Calculated properties

With r2SCAN+rVV10, we obtain for Hf2Sb3Te (No. 8) a dip position in the reflection spectrum of 700 nm and a minimum reflectance of the dip of 43 %. Calculations on Nd2Ru3Ge5 (No. 72) with r2SCAN meta-GGA yield a dip position in the reflection spectrum of 450 nm and a minimum reflectance of the dip of 41 %. Calculations on Sc3SiN (Pm-3m) with r2SCAN meta-GGA yield a dip position in the reflection spectrum of 560 nm and a minimum reflectance of the dip of 27 %. With r2SCAN meta-GGA, we obtain for BaPd2As2 (No. 129) a dip position in the reflection spectrum of 460 nm and a minimum reflectance of the dip of 22 %. Calculations on Sc6Ir5Ga (Immm) with r2SCAN meta-GGA yield a dip position in the reflection spectrum of 430 nm and a minimum reflectance of the dip of 31 %. With r2SCAN meta-GGA, we obtain for La2MgCoSn (P4/mmm) a dip position in the reflection spectrum of 500 nm and a minimum reflectance of the dip of 45 %. Calculations on ScHfCu2 (No. 225) with r2SCAN meta-GGA yield a dip position in the reflection spectrum of 440 nm and a minimum reflectance of the dip of 33 %. With r2SCAN+rVV10, we obtain for GdPo (No. 187) a dip position in the reflection spectrum of 390 nm and a minimum reflectance of the dip of 33 %. Calculations on Sc3RhGa2AlSn2 (No. 38) with r2SCAN meta-GGA yield a dip position in the reflection spectrum of 570 nm and a minimum reflectance of the dip of 46 %. With r2SCAN meta-GGA, we obtain for Fe2HfSn (No. 225) a dip position in the reflection spectrum of 520 nm and a minimum reflectance of the dip of 36 %. Calculations on Hf2Te3 (No. 11) with r2SCAN+rVV10 yield a dip position in the reflection spectrum of 720 nm and a minimum reflectance of the dip of 32 %. Calculations on W2CoRh (P4/mmm) with r2SCAN meta-GGA yield a dip position in the reflection spectrum of 420 nm and a minimum reflectance of the dip of 56 %. Calculations on Y3RhAu2In3 (P-62m) with r2SCAN meta-GGA yield a dip position in the reflection spectrum of 440 nm and a minimum reflectance of the dip of 41 %. Calculations on SrNiAs (No. 194) with r2SCAN meta-GGA yield a dip position in the reflection spectrum of 610 nm and a minimum reflectance of the dip of 42 %. Calculations on AuBi2 (No. 205) with r2SCAN+rVV10 yield a dip position in the reflection spectrum of 510 nm and a minimum reflectance of the dip of 63 %. Calculations on RuIrB2 (No. 187) with r2SCAN meta-GGA yield a dip position in the reflection spectrum of 410 nm and a minimum reflectance of the dip of 37 %. Calculations on CuZnS2 (R3m) with r2SCAN meta-GGA yield a dip position in the reflection spectrum of 540 nm and a minimum reflectance of the dip of 3 %. Calculations on Sr2PdZn2 (Amm2) with r2SCAN meta-GGA yield a dip position in the reflection spectrum of 440 nm and a minimum reflectance of the dip of 44 %. With r2SCAN meta-GGA, we obtain for Ir5InGa4 (No. 123) a dip position in the reflection spectrum of 450 nm and a minimum reflectance of the dip of 41 %. Calculations on Y3Cu4Ag2 (No. 12) with r2SCAN meta-GGA yield a dip position in the reflection spectrum of 440 nm and a minimum reflectance of the dip of 40 %. Calculations on CsRb2Ag2Cl7 (No. 139) with r2SCAN+rVV10 yield a dip position in the reflection spectrum of 450 nm and a minimum reflectance of the dip of 1 %. Calculations on BaIrAl4 (No. 51) with r2SCAN meta-GGA yield a dip position in the reflection spectrum of 430 nm and a minimum reflectance of the dip of 45 %. With r2SCAN meta-GGA, we obtain for Ag5Zn3 (No. 123) a dip position in the reflection spectrum of 420 nm and a minimum reflectance of the dip of 55 %. With r2SCAN meta-GGA, we obtain for Sr3Ni2Cu4P6 (No. 71) a dip position in the reflection spectrum of 500 nm and a minimum reflectance of the dip of 28 %.